## PtPdNi2Ge4 (Pm)
revPBE results
computed E_gap: 0.00 eV

## LaSb2FeO6 (R3)
PET-OMat-S (machine-learned potential) results
remark: doubtful: it relaxed to a cell whose proportions differ from the given one's by over 8%
C44: 12.77 GPa
νH: 0.363
polycrystalline longitudinal elastic wave velocity vl: 4.130 km s⁻¹
transverse acoustic velocity vT in polycrystalline form: 1.915 km s⁻¹
ΘD (elastic): 247.0 K

## NiAuZn2Ge2 (R3m)
PET-OMat-S (machine-learned potential) results
G_VRH: 18.39 GPa
Young's modulus (Voigt–Reuss–Hill average): 51.72 GPa
C11: 116.2 GPa
C12: 77.30 GPa
C13: 78.96 GPa
C33: 122.8 GPa

## ordered SnS0.5Te0.25Se0.25 (Pm)
rVV10 results
harmonic average of the effective mass of holes over crystal directions: 0.625 m0
G_VRH: 14.87 GPa
Young's modulus (Voigt–Reuss–Hill average): 38.00 GPa
νH: 0.278